{"compound": "tungsten sulfoselenide", "space_group": "P-3m1", "system": "-1.2% uniaxial deformation along [1-100]", "method": "vdW-DF-C09", "hole mass (harmonic mean over directions) [m_e]": 0.700}
{"compound": "VPtS4", "space_group": "P-3m1", "method": "rev-vdW-DF2", "net magnetic moment [μB per atom]": 0.2}